Compound  System  Method  Remark  Surface-normal component of the infrared intensity per cell [km/mol]
α-cristobalite SiO2(101) with a single-silanol density of 4.9 nm⁻²  band of the O-H stretch of OH bonded to In (one mode per cell) at the reacting site after the step In-O-H* + HfCl4 → In-O-HfCl3* + HCl (earlier: InMe3 binds at O-H and loses Me as CH4, then H2O replaces the grafted group's Me with OH, releasing CH4 (twice)), slab model with a cell area of 1.6 nm²  PBEsol  not checked against measurements; another conformer than in r2SCAN+rVV10; the product may have lower forms  15